formula; symmetry; case; functional; remark; result
NiRhLaP2; P4/nmm, tetragonal; (100) surface plane, film thickness 12.2 Å; PBEsol; -; specific surface energy 1.33 J m⁻²
GaTa6Sb; Pm-3, cubic; point defect Nb_Ta, 1 out of 24; r2SCAN; -; DOS near E_F (about ±0.4 eV) 0.922 states/eV per atom
wurtzite MgTe; -; point defect Hf_Mg, 1 out of 18; LDA; doubtful: the moment doesn't fit the electron count, so bands are partly filled on this k-mesh; "total spin magnetic moment of the cell 1.746 μB; highest spin moment of any atom 0.915 μB"
Au4BaAs2; C2/m, monoclinic; (100) surface plane, film thickness 4.0 Å; r2SCAN; -; DOS near E_F (about ±0.2 eV) 0.414 states/eV per atom
Sr2Au2PAs; P-6m2; (11-20) surface, 6.6 Å film; HSE06; doubtful: it includes the strain energy of another functional's geometry; specific surface energy 0.81 J m⁻²
Ta5Mo; P4/mmm; (110) surface, 4.6 Å film; r2SCAN; -; theoretical electronic band gap 0.00 eV
AlZn2Y2; P4/mbm, tetragonal; (100) surface plane, film thickness 10.4 Å; HSE06; doubtful: it includes the strain energy of another functional's geometry; specific surface energy 1.23 J m⁻²
ZnKP; P6_3/mmc, hexagonal; (11-20) surface plane, film thickness 8.1 Å; GAM; -; theoretical smallest direct gap 1.360 eV